DFT-PBEsol predicts that CaZrC4 (P-1) (+3.6% biaxial strain in the (001) plane, other dimensions held) has a mean nearest-neighbour (NN) spacing of 1.691 angstrom, a shortest bond length from Zr to its first coordination sphere of 2.314 angstrom and a distance from Zr to its farthest first-shell neighbor of 2.608 angstrom.
DFT-r2SCAN gives monoclinic Sn2TiHfS8 (C2/m) (shear strain of +3% between the [100] and [010] directions) a mean nearest-neighbour (NN) spacing of 2.495 angstrom, a shortest bond length from Hf to its first coordination sphere of 2.530 angstrom and a distance from Hf to its farthest first-shell neighbor of 2.582 angstrom.
DFT-PBEsol gives rhombohedral FeBi2ScO6 (R3) (shear strain of +6.75% between the [11-20] and [0001] directions) (remark: not the ground state) a mean nearest-neighbour (NN) spacing of 2.039 angstrom, a shortest bond length from Bi to its first coordination sphere of 2.232 angstrom and a distance from Bi to its farthest first-shell neighbor of 2.596 angstrom.
DFT-PBEsol gives an atomically thin sheet of CuTe2Br a mean nearest-neighbour (NN) spacing of 2.472 angstrom, a z_max − z_min of the atomic positions of 3.059 angstrom, an a of 5.136 angstrom, a lattice constant b of 8.103 angstrom and a mean distance between the bromine site and the 2 closest atoms of 2.433 angstrom.
DFT-PBE predicts that trigonal AlSc5N6 (P31m) (at the lattice parameters of AlGa5N6) has a mean nearest-neighbour (NN) spacing of 1.911 angstrom and a mean distance between the scandium site and the 4 closest atoms of 1.990 angstrom.
DFT-PBE predicts that a sheet of TaRe2S5Se has a mean nearest-neighbour (NN) spacing of 2.415 angstrom, a z_max − z_min of the atomic positions of 3.271 angstrom, an a of 3.218 angstrom, a lattice constant b of 17.00 angstrom and a mean distance between the rhenium site and the 6 closest atoms of 2.435 angstrom.
DFT-PBE predicts that rhombohedral SnAl2BaO6 (R3) (at the lattice parameters of PbAl2SnO6) has a mean nearest-neighbour (NN) spacing of 1.990 angstrom and a mean distance between the barium site and the 6 closest atoms of 2.631 angstrom.
DFT-PBEsol gives Hg2MgSTe2 (Imm2) (+2% uniaxial strain along [100], other dimensions held) a mean nearest-neighbour (NN) spacing of 2.680 angstrom, a shortest bond length from Hg to its first coordination sphere of 2.638 angstrom and a distance from Hg to its farthest first-shell neighbor of 2.827 angstrom.